Simulation summary

According to r2SCAN, K2Ga2O(BO3)2 (P321) has a formation energy from the elements of -2.33 eV atom⁻¹.
At the r2SCAN level, LaAg3Ga (Cmcm) shows an interband ε2 at 3 eV of 7.5 and an interband ε2 at 5 eV of 6.8.